Calculations on an H atom (of a hydroxyl; nearest O at 0.967 and 2.45 Å; its O has Zn at 2.05 Å (which has 5 O), In at 2.22 Å (6 O), In at 2.25 Å (6 O)) at interstitial H (charge +1; as a hydroxyl; nearest metals Zn at 2.6 Å, In at 2.7 Å, In at 2.8 Å, Ga at 3.2 Å and Ga at 3.2 Å) in underdense amorphous InGaZnO4 of density 5.53 g/cm³ with LAK on r2SCAN geometries (remark: such values missed their lab check, which had only other elements; a learned potential made the glass; includes a lasting rearrangement of the glass) yield a nuclear quadrupole coupling constant C_Q of ²H of 0.299 MHz and an asymmetry ηQ of the quadrupole coupling tensor of 0.01.